DFT results

- MgCuO₂ (space group P6̄m2, hexagonal): r2SCAN V/N 10.8 Å³/atom